Computed values

InAl4N5(1 0 0) (space group No. 82), 7.1 Å slab; HSE06; surface energy 3.5 J/m2
Sc3S4 (space group P-1), Cl substituting for S (4-fold site), 1 in 16; r2SCAN+D3(BJ)-ATM; density of states within about 0.4 eV of the Fermi level 0.337 states/eV per atom